Computed values

MnCo₄Ni₃ [P4̄m2], under uniaxial strain of -1% in the [001] direction by MACE-MPA-0 (machine-learned potential) => E_strain 0.592 meV atom⁻¹, uniaxial stress (+ tensile, − compressive) -1.663 GPa
AuFeTe2 [Cm], +3% uniaxial strain along [100] by SevenNet-0 (machine-learned potential) (remark: doubtful) => E_strain 1.944 meV atom⁻¹, uniaxial stress (+ tensile, − compressive) 0.749 GPa
RuCoNi₂Si₈ [P4mm], -0.5% isotropic strain within the (001) plane by PET-OMat-S (machine-learned potential) => E_strain 0.247 meV atom⁻¹, average in-plane stress (σ_xx + σ_yy)/2 (tensile > 0) -0.593 GPa
sanmartinite (ZnWO₄), under uniaxial strain of -1% in the [010] direction by SevenNet-l3i5+D3(BJ) (machine-learned potential) => E_strain 0.479 meV atom⁻¹, uniaxial stress (+ tensile, − compressive) -1.361 GPa
CoAg₃ [P6̄m2], +1% isotropic strain within the (0001) plane by DFT (PBE) (remark: doubtful) => E_strain 1.807 meV atom⁻¹
Ti₂PtNiSi₄ [Pm], -0.8% isotropic strain within the (001) plane by MACE-MPA-0 (machine-learned potential) => E_strain 0.556 meV atom⁻¹, average in-plane stress (σ_xx + σ_yy)/2 (tensile > 0) -0.752 GPa
Mg3FeSi2O8 [Pmc21], -1% biaxial strain in the (001) plane by MACE-MPA-0 (machine-learned potential) => E_strain 1.720 meV atom⁻¹, average in-plane stress (σ_xx + σ_yy)/2 (tensile > 0) -2.527 GPa
In₃Al₂As₅ [R3m], biaxially strained by +2% in the (0001) plane, cell otherwise fixed by GFN1-xTB (tight binding) => E_strain 7.534 meV atom⁻¹, average in-plane stress (σ_xx + σ_yy)/2 (tensile > 0) 2.306 GPa
TiO₂ [P3₂21], +1.6% isotropic strain within the (0001) plane by DFT (r2SCAN) => E_strain 2.216 meV atom⁻¹, average in-plane stress (σ_xx + σ_yy)/2 (tensile > 0) 1.139 GPa
Zn₂SnGeO₆ [R3], biaxially strained by +1.5% in the (0001) plane, cell otherwise fixed by DFT (r2SCAN) (remark: doubtful: it includes the strain energy of another functional's geometry) => E_strain 24.49 meV atom⁻¹
Sc2GaAlO6 [R3], +2.25% shear strain between [0001] and [1-100] by DFT (PBEsol) => E_strain 1.564 meV atom⁻¹, tangential stress 2.148 GPa
ReMoO₆ [P4/mmm], +1.6% isotropic strain within the (001) plane by DFT (PBEsol) (remark: doubtful) => E_strain 12.95 meV atom⁻¹